Calculated properties

the product complex (PC) for the ligand exchange InF₃(g) + SnCl₄(g) → InClF₂(g) + SnCl₃F(g) (singlet spin state) was studied in ωB97X-D3(BJ), where its r_In–F (bond cleaved in the reaction) equals 2.12 Å, its Mayer bond order of the reaction's scissile In–F bond equals 0.35, its r_Sn–Cl (bond cleaved in the reaction) equals 4.85 Å, its Mayer bond order of the reaction's scissile Sn–Cl bond equals 0.00, its r_In–Cl (bond formed during the reaction) equals 2.26 Å and its Mayer bond index of the In-Cl bond that the reaction creates equals 1.11.